Computed values

As substituting for Si at the Σ19 (331)[1-10] symmetric tilt grain boundary in diamond-cubic Si, substituting on the most open Si site, charge 0, one solute atom per 0.97 nm² by r2SCAN (remark: not checked against measurements; a carrier is delocalized, so it depends on the cell's size) -> energy change on moving the solute from a substitutional site in bulk Si to the segregation site 0.00 eV